Formula  System  Theory  Surface energy [J/m2]
(001) tetragonal scheelite bismuth vanadate surface  11.8 Å thick film  PBE  0.3